{"formula": "zincite (ZnO)", "case": "Li substitutional on Zn adjacent to a Zn monovacancy (Li_Zn–V_Zn), lowest-energy configuration for each charge state", "xc": "DD-r2SCAN", "remark": "not checked against measurements", "P_min (q = -1, E_F at VBM), lowest principal value of the elastic dipole tensor P_ij (P > 0 for expansion) [eV]": 0.3, "intermediate principal double-force moment of the defect (elastic dipole, positive = expansive), charge -1, Fermi level at the top of the valence band [eV]": 0.6, "P_max(q = -1, E_F = E_VBM), largest eigenvalue of the elastic dipole tensor (positive = expansion) [eV]": 1.2}
{"formula": "AlN(10-10), with one NH2 on each top Al and one H on each top N", "case": "Al atom (in C4H10AlO; bonded to O and C, and to 2 N of the surface) of the adsorbed product of the step N-H* + AlMe2(OiPr) → N-AlMe(OiPr)* + CH4, coverage 1.08 per nm²", "xc": "r2SCAN ΔSCF on r2SCAN+rVV10 geometries", "remark": "not checked against measurements; the product may have lower forms", "ΔBE(Al 2p3/2) vs. Al bonded to O and 2 C in AlMe2(OiPr) gas [eV]": -1.86, "initial-state part of the Al 2p3/2 shift (relative to Al bonded to O and 2 C in gaseous AlMe2(OiPr)) [eV]": -0.45, "final-state (screening) part of the Al 2p3/2 shift (relative to Al bonded to O and 2 C in gaseous AlMe2(OiPr)) [eV]": -1.41}
{"formula": "atomic H adsorbed on hydroxylated α-Al2O3(1-102), with 4.1 terminal OH and 4.1 bridging OH per nm²", "case": "surface concentration 0.82E14 cm-2", "xc": "RPBE-D3//r2SCAN+rVV10", "remark": "not checked against measurements", "binding energy to the surface (negative if bound) [eV]": -0.70, "adsorption energy relative to ½ H2 [eV]": 1.58}
{"formula": "interstitial O2 in low-density a-InGaZnO4 (5.53 g/cm³)", "case": "site: beside a void, form at q = 0: triplet O2, metal bonds: none on either O", "xc": "DFT (r2SCAN)", "remark": "a learned potential made the glass; not checked against measurements, and a related check on crystals missed; one site in one model; includes a lasting rearrangement of the glass", "acceptor level (0/−) below E_c [eV]": 0.28, "double acceptor level (−/2−) below E_c [eV]": 0.58}
{"formula": "an O vacancy near the interface of Si4O5N2 on Si(001)", "case": "0.3 Å into the amorphous Si4O5N2 from interface 1, total charge +1, reaction: Si-H-Si → Si-Si + H on a nearby anion", "xc": "HISS", "remark": "one path at one site in one model; an end point may not be fully relaxed; more than one step, with one saddle converged; the path dips below its start; not checked against measurements", "forward reaction barrier [eV]": 1.91}
{"formula": "one In atom on free-standing monolayer 1H-MoTe2 with two Te vacancies, one in each face and as close as they can be", "case": "where it lands", "xc": "r2SCAN+rVV10", "In Bader charge [e]": 0.39, "μ_In (Hirshfeld) [μB]": 0.01, "spin moment of the whole cell (N↑ − N↓) [μB]": 1, "shortest In–Mo distance d_min [Å]": 3.24}
{"formula": "H interstitial in amorphous In-Ga-Zn-O (In:Ga:Zn = 3:1:1)", "case": "168-atom supercell, sample 2", "xc": "HSE06 (relaxed in HSE06) + transition-state theory with r2SCAN prefactors", "remark": "a learned potential made the glass; the activation energy is too high, to judge by measurements; the highest saddle's energy is only estimated", "diffusion activation energy of the defect (charge state +1, 100–400 °C) [eV]": 1.29, "log10 of the frequency factor D_0 for diffusion in cm²/s, charge +1, 100–400 °C": -0.8}
{"formula": "RhTe", "sg": "P63/mmc, no. 194", "xc": "DFT (r2SCAN)", "remark": "not checked against measurements", "percentage Rh s character of the projected density of states at the Fermi level [%]": 2, "Rh-p fraction of the projected DOS at the Fermi energy [%]": 2, "Rh d-orbital share of the PDOS at E_F [%]": 61, "percentage Te s character of the projected density of states at the Fermi level [%]": 6, "Te-p fraction of the projected DOS at the Fermi energy [%]": 29, "Te d-orbital share of the PDOS at E_F [%]": 1}
{"formula": "Mo(111) with adsorbed BBr3", "xc": "detailed balance with unit sticking on optB88-vdW//rev-vdW-DF2", "remark": "the same calculation in rev-vdW-DF2 missed its lab check on binding energies; some starts fell apart, so it may be short-lived", "log10 of the desorption rate constant in s⁻¹ at 200 °C": -16.0, "log10 of the desorption rate constant in s⁻¹ at 300 °C": -10.4, "log10 of the desorption rate constant in s⁻¹ at 400 °C": -6.5}
{"formula": "initially bare Si0.5Ge0.5(100), with buckled dimers (p(2×2)), after adsorbing 9.8 Br per nm²", "case": "removal of one surface atom as GeBr4(g), simulation cell with a 1.23 nm² cross-section parallel to the surface", "xc": "rev-vdW-DF2//r2SCAN+rVV10", "remark": "not checked against measurements; a rebuilt layer, which a real surface needn't reach; an upper bound; one random arrangement of the alloy", "E_removal (easiest site found, any ligands from the surface) [eV]": 2.13}
{"formula": "amorphous SiO2 surface with an OH density of 4.1 nm⁻²", "case": "reaction O-H* + Ru(dmpd)2 → O-Ru(dmpd)* + Hdmpd (Ru(dmpd)2 = bis(2,4-dimethylpentadienyl)ruthenium) at a full inhibitor layer of acetic acid (bound by AcOH + OH* → C2H3O2* + H2O; 3.4 per nm²), lateral cell area 1.45 nm², under 10 Pa of gas", "xc": "transition-state theory on ωB97M-V//r2SCAN+rVV10", "remark": "not checked against measurements; from a constrained structure, not a true saddle; one patch of a glass that a learned potential made; the slab has a lower form; with estimated vibrations", "Arrhenius activation energy referenced to the adsorbed state at 250 °C [eV]": 1.45, "log10 k_fwd (k_fwd in s⁻¹, adsorbed reactant) at 250 °C": -0.4, "log10 of the backward rate constant (s⁻¹) at 250 °C": 9.4, "lg of the reactive collision probability at the surface at 250 °C": -12.1}
{"formula": "bridged organosilica glass (SiCOH) with 25% CH2 and 75% O bridges (simulated as Si32C16O48H32)", "case": "reaction Si-O + H2O → Si-OH + H-O of one molecule with one Si-O bond, at a typical Si–O–Si linkage of 131°, breaking bond 1.64 Å, target Si bonded to 2 O and 2 C, leaving O to 2 Si", "xc": "r2SCAN on r2SCAN+rVV10 geometries", "remark": "not checked against measurements; the glass is a bond-switching model", "energy of the molecular precursor state relative to the gas-phase molecule plus the empty glass [eV]": -0.43}
{"formula": "AlCl3 adsorbed on the clean NiAl(110) surface", "case": "adsorbed without dissociation, 1.08/nm²", "xc": "r2SCAN+rVV10", "remark": "this method missed its lab check", "adsorption energy relative to ½ Al2Cl6 [eV]": -1.10}
{"formula": "Hf0.5Zr0.5O2:Ti (12.5 cat%) in the monoclinic P21/c phase", "case": "cell and ions relaxed to zero stress, single Hf14Zr14Ti4O64 SQS cell", "xc": "DFT (PBEsol)", "⟨ε^S⟩, static relative permittivity": 21.7, "minimum principal value of the static relative permittivity tensor at fixed strain": 17.0, "intermediate principal low-frequency dielectric constant at constant strain, ionic plus electronic": 22.9, "largest principal static relative permittivity ε^S": 25.3}
{"formula": "N2H4 adsorbed on Ru(0001) already carrying 5.9 NH adsorbates per square nanometre", "case": "1.02 nm² of surface per periodic cell", "xc": "optB88-vdW//rev-vdW-DF2", "remark": "the same calculation in rev-vdW-DF2 missed its lab check on clean surfaces", "ΔE_ads (negative for stable adsorption) [eV]": -1.24, "ΔΔE_ads vs. clean surface (positive = weaker binding) [eV]": 0.44}
{"formula": "oxygen vacancy with incorporated fluorine near the interface between amorphous HfO2 and the amorphous In3GaZn2O8 beneath it", "case": "d_int = 5.1 Å (in a-HfO2, from interface #1)", "xc": "hybrid DFT (HSE06)", "remark": "one site in one model; the defect moves or rebonds away from this site; a lower structure may be missing; not checked against measurements", "E_B, positive when bound, relative to interstitial F 5.7 Å deep in amorphous HfO2, E_F = E_VBM of amorphous In3GaZn2O8 [eV]": -0.01, "energy to release F to an interstitial site 5.7 Å into amorphous HfO2, Fermi level at mid-gap of amorphous In3GaZn2O8 [eV]": 1.19, "binding energy of F relative to interstitial F at 5.7 Å into the amorphous HfO2, positive for bound, E_F at the a-In3GaZn2O8 CBM [eV]": 1.19}